{"compound": "Ca2Pd4ZnGe3", "space_group": "P-4m2", "method": "r2SCAN meta-GGA", "formation energy [eV/atom]": -0.7}
{"compound": "Pd5Pt4In4", "space_group": "I4/m", "method": "r2SCAN meta-GGA", "states at Fermi level with spin-orbit coupling [per eV per atom]": 0.41}
{"compound": "RbKSeS", "space_group": "P3m1", "method": "r2SCAN+rVV10", "quadrupole coupling size (K) [MHz]": 1.13, "highest NQR line (K) [MHz]": 0.567, "field gradient Vzz (Se) [×10²¹ V/m²]": 64.7, "field gradient's asymmetry (Se)": 0.00, "field gradient Vzz (S) [×10²¹ V/m²]": 27.5, "field gradient's asymmetry (S)": 0.00}
{"compound": "ScZrFe2", "space_group": "Fm-3m", "method": "r2SCAN meta-GGA", "interband ε2 (3 eV)": 16, "interband ε2 (5 eV)": 10}
{"compound": "Hf15SiO32", "space_group": "P1", "method": "r2SCAN meta-GGA", "volume [Å³/atom]": 11}
{"compound": "Li6Pb2O7", "space_group": "P-1", "method": "r2SCAN meta-GGA", "electrons per atom (filled shells, Pb 6s)": 0.9, "band centre from the valence band top (filled shells, Pb 6s) [eV]": -6.52, "electrons per atom (filled shells, Pb 6p)": 0.9, "band centre from the valence band top (filled shells, Pb 6p) [eV]": -2.98, "electrons per atom (filled shells, O 2p)": 5.1, "band centre from the valence band top (filled shells, O 2p) [eV]": -1.41}
{"compound": "CmPoBr", "space_group": "P4/nmm", "method": "r2SCAN+rVV10", "sizes of spin moments (with spin-orbit coupling, Cm) [μB]": 6.70, "net spin moment (with spin-orbit coupling) [μB per formula unit]": 6.85}
{"compound": "BaGa", "space_group": "R-3m", "method": "r2SCAN+rVV10", "elastic constant (C11) [GPa]": 60.7, "elastic constant (C12) [GPa]": 9.6, "elastic constant (C13) [GPa]": 3.1, "elastic constant (C33) [GPa]": 37.0, "elastic constant (C44) [GPa]": 1.8, "elastic constant (C14) [GPa]": 1.4}
{"compound": "Tl2Ra3O6", "space_group": "I4/mmm", "method": "r2SCAN meta-GGA", "mean Bader basin volume (Tl) [Å³]": 17.7, "mean Bader basin volume (Ra) [Å³]": 28.1, "mean Bader basin volume (O) [Å³]": 15.7}
{"compound": "La4P2Br3", "space_group": "P-3m1", "method": "r2SCAN+rVV10", "calculated band gap [eV]": 0.0}
{"compound": "C13H6F5N", "space_group": "P-1", "method": "r2SCAN+rVV10", "electron effective mass [m_e]": 1.50}
{"compound": "SbAt3Br2Cl6", "space_group": "P-1", "method": "r2SCAN+rVV10", "quadrupole coupling size (Br) [MHz]": 561, "highest NQR line (Br) [MHz]": 281}
{"compound": "Na2HfTeO6", "space_group": "R-3", "method": "r2SCAN meta-GGA", "field gradient Vzz (Na) [×10²¹ V/m²]": 1.03, "field gradient's asymmetry (Na)": 0.00, "quadrupole coupling size (Na) [MHz]": 2.59, "highest NQR line (Na) [MHz]": 1.30, "field gradient Vzz (Hf) [×10²¹ V/m²]": 2.26, "field gradient's asymmetry (Hf)": 0.00}
{"compound": "CaSc2Zr3N6", "space_group": "C2/m", "method": "r2SCAN meta-GGA", "states at the Fermi level per eV per atom of its element (Ca 3d)": 0.13, "states at the Fermi level per eV per atom of its element (Sc 3d)": 0.32, "states at the Fermi level per eV per atom of its element (Zr 4d)": 0.39, "states at the Fermi level per eV per atom of its element (N 2p)": 0.072}
{"compound": "CaCuGe3", "space_group": "C2/m", "method": "r2SCAN meta-GGA", "volume [Å³/atom]": 19}
{"compound": "Ag3TeI", "space_group": "R3", "method": "r2SCAN+rVV10", "formation energy [eV/atom]": -0.1}